Calculated properties

We ran rev-vdW-DF2 on adsorbed CCC on Ni(111) and found that its shortest C–Ni bond length between adsorbate and surface is 1.83 Å and its C–C bond length in the adsorbate is 1.35 Å. When HCHO adsorbed on bare NiAl(110) (coverage 1.08 per nm², intact) is calculated with rev-vdW-DF2, the shortest bond from adsorbate C to surface Ni is 1.95 Å.